[DFT (PBE)] Be3CdHgSe5 (Imm2), -1.2% uniaxial strain along [100]: longest distance from Hg to its first shell of neighbours = 2.669 Å, mean transverse strain = 0.296 %
[DFT (PBE)] AlBP2 (R3m): calculated smallest direct gap = 1.224 eV